| compound | symmetry | functional | remark | result |
|---|---|---|---|---|
| lutetium oxyselenide | P6₃/mmc, no. 194 | vdW-DF-cx | doubtful: it includes the strain energy of another functional's geometry | E_f -3.24 eV per atom |
| Cs2RuF2I4 | I4/mmm | DFT (r2SCAN) | doubtful | directionally averaged hole effective mass (harmonic mean) 3.104 m_0 |